First-principles data

GGA-PBEsol predicts that trigonal ZnO (P3m1, No. 156) (+3.6% (0001) biaxial strain) has a hole effective mass (harmonic mean over directions) of 0.360 m0, a median photon energy of the optical transitions of 5.471 eV, an E_strained − E_unstrained of 20.75 meV atom⁻¹ and an avg. in-plane stress (+ = tension) of 7.708 GPa. Experiment gives unstrained ZnO (wurtzite, P63mc) a hole mass of 0.59 m_e (single value).